Computed values

- Au$_{4}$GeBi$_{2}$ (space group P2$_{1}$/m, monoclinic): r²SCAN average volume per atom 23.0 Å3/atom
- CuAu5Bi (space group P4/mmm): r²SCAN average volume per atom 19.6 Å3/atom
- Hf4C2SeS (space group P-6m2): r²SCAN average volume per atom 15.3 Å3/atom
- CsPuBr6 (space group R-3m): r2SCAN+rVV10 average volume per atom 36.5 Å3/atom
- Zr$_{3}$CoNi (space group C2/m, monoclinic): r²SCAN average volume per atom 17.8 Å3/atom
- C$_{16}$H$_{28}$N$_{2}$NiO$_{8}$ (space group P-1, triclinic): r2SCAN+rVV10 average volume per atom 7.7 Å3/atom
- Cu$_{2}$MgMnS$_{4}$ (space group I-42m, tetragonal): r²SCAN average volume per atom 19.3 Å3/atom
- Sr$_{2}$ScIr$_{4}$Sn$_{3}$ (space group P-4m2, tetragonal): r²SCAN average volume per atom 22.1 Å3/atom
- SrBi (space group P4/mmm, tetragonal): r2SCAN+rVV10 average volume per atom 34.1 Å3/atom
- La$_{4}$Bi$_{3}$Se (space group P2/c, monoclinic): r2SCAN+rVV10 average volume per atom 34.3 Å3/atom
- CsSbP$_{2}$S$_{7}$ (space group C2, monoclinic): r2SCAN+rVV10 average volume per atom 26.6 Å3/atom
- Ni$_{4}$Be$_{3}$Si (space group R-3m, rhombohedral): r²SCAN average volume per atom 9.3 Å3/atom